DFT results

According to DFT (LDA), the (010) surface of ZrO2 (C2/m) (11.8 Å film) has an ionisation energy of 6.9 eV.
At the DFT (r2SCAN) level, a neutral Ca vacancy in Ca2Ag4ZnGa3 (P-4m2) (30-atom cell, from the pure elements) shows a defect formation energy of 3.1 eV.
According to DFT-PBEsol, a neutral B interstitial in TaTi2C2Si (P-3m1) (48-atom cell, from the pure elements) (remark: doubtful) has a defect formation energy of 1.0 eV.
At the HSE12 level, the (0 1 0) face of La3In2Ga2 (#12) (10.4 Å film) shows a density of electronic states g(E) within roughly 0.2 eV on either side of the Fermi level of 0.572 states/eV per atom.
At the hybrid DFT (HSE06) level, C substituting for N (next to 1 In and 3 Zn) in Zn3In2Ge3N8 (Cmm2) (1 in 16) shows a density of electronic states g(E) within roughly 0.4 eV on either side of the Fermi level of 0.071 states/eV per atom.
According to r2SCAN-L, the (110) surface of Sc3Ru2Cu (P4/mmm) (9.1 Å film) (remark: doubtful) has a density of electronic states g(E) within roughly 0.2 eV on either side of the Fermi level of 0.697 states/eV per atom.
According to DFT (r2SCAN), Mo-site vanadium in MoCo2Ni (#119) (1 in 9) (remark: doubtful) has a density of electronic states g(E) within roughly 0.4 eV on either side of the Fermi level of 0.751 states/eV per atom, a spin polarization ratio near the Fermi energy of -9.21 %, a total spin moment m_s of the cell of 20.8 Bohr magnetons and a largest on-site spin moment of 1.457 Bohr magnetons.
At the DFT (r2SCAN) level, As substituting for Si (site 3 of 3) in PtPdSi (Pm) (1 in 12) shows an energy of substitution of 1.5 eV.